(011)-oriented Gd2Pd2O7 surface (Imma, orthorhombic); r2SCAN (remark: may be polar); surface energy 1.4 J/m2
Hf3Si2N2 (P6_3/mmc, hexagonal); r2SCAN; net magnetic moment 0.0 μB/atom
Mn5Co6Si (Immm, orthorhombic); r2SCAN; shear modulus 128 GPa; Young's modulus 321 GPa
Yb3AsN (Pnma, orthorhombic); r2SCAN; density 9.85 g/cm³; energy above competing phases 53 meV/atom; cohesive energy 4.07 eV/atom
ordered Hf0.5Zr0.5Ni3 (Fm-3m, cubic); PBEsol; formation energy -0.5 eV/atom
OsIrSiP3 (Pm), (010) surface; r2SCAN; surface energy 1.8 J/m2
TbPdIn (P-62m, hexagonal); r2SCAN; density 9.67 g/cm³; energy above competing phases -39 meV/atom; states at Fermi level 0.82 per eV per atom
MnRhTe4 (P2_1/m, monoclinic); r2SCAN (remark: the magnetic order is undecided); largest atomic moment 3.86 μB; magnetisation 0.26 T; size of the spin polarisation at Fermi level 6 %; lead of parallel spins over the best other order -1 meV per magnetic atom
Sr10(O2)(PO4)6 (P-6, hexagonal); r2SCAN; density 4.07 g/cm³; energy above competing phases 7 meV/atom; cohesive energy 5.75 eV/atom
KGd2H2S2 (I4/mmm, tetragonal); r2SCAN; calculated band gap 0.0 eV
SrNbF6 (R-3m, rhombohedral); HSE06; calculated band gap 2.3 eV
LaZrTaO6 (Pna2_1, orthorhombic); r2SCAN; bulk modulus 168 GPa
La4ScAu2Bi (I4/mcm, tetragonal); r2SCAN+rVV10; shear modulus 22 GPa; Young's modulus 59 GPa
InRe3N6 (P6322); r2SCAN; bulk modulus 199 GPa
BaPbO2 (P2_1/c, monoclinic); r2SCAN; density 7.72 g/cm³; energy above competing phases 32 meV/atom; cohesive energy 4.68 eV/atom
CuVMo3S8 (R3m); r2SCAN; bulk modulus 92 GPa
Sm18Si4As17 (R-3m, rhombohedral); r2SCAN; surface energy of the lowest termination of the easiest face 0.87 J/m²; work function of the lowest termination of the easiest face 4.90 eV; share of Si in the easiest face as seen from above 83 %
Ca9Sc2O12 (Cmcm); HSE06; net magnetic moment 0.0 μB/atom
AcSnGe (Cmmm, orthorhombic); r2SCAN; shear modulus 32 GPa; Young's modulus 80 GPa
hcp nickel (P6_3/mmc, hexagonal); OFR2; density 9.35 g/cm³; states at Fermi level 2.03 per eV per atom; vs measured: Ni (α): density = 8.9 g/cm³ (293 K)
LiSrCaAlSbSe2 (R-3m, rhombohedral); r2SCAN; bulk modulus 46 GPa
LiMgB15C3N12 (R-3, rhombohedral); r2SCAN; volume 9 Å³/atom
Ca4H5(NH)(NH2) (Cm); r2SCAN; volume 12 Å³/atom
Ba3Ag2O5 (Pbca, orthorhombic); r2SCAN; overpotential of oxygen evolution 0.45 V; free energy of the step from OH to O 1.59 eV; free energy of adsorbed OH 0.57 eV; distance from 1.6 eV of the free energy of the step from OH to O 0.01 eV